Computed values

Formula  Symmetry  Theory  Remark  Enthalpy of mixing ΔH$_{mix}$ from the C2/m end members V$_2$CdBr$_6$ and Ta$_2$CdBr$_6$ [meV/atom]
TaVCdBr6  Cm  LDA  doubtful: it includes the strain energy of another functional's geometry  32.59